DFT results

## amorphous form of InGaZnO4, O atom (bonded to 1 In, 1 Ga and 1 Zn; 2.80 Å from the defect) at an O vacancy (charge +2; the missing O was bonded to 1 In and 3 Zn; nearest metals Zn at 2.2 Å, In at 2.2 Å, Zn at 2.4 Å, Zn at 2.5 Å and Zn at 3.3 Å)
DFT-r2SCAN results
remark: such values missed their lab check; a learned potential made the glass
¹⁷O NMR quadrupolar coupling parameter C_Q: 5.95 MHz
electric field gradient asymmetry parameter: 0.64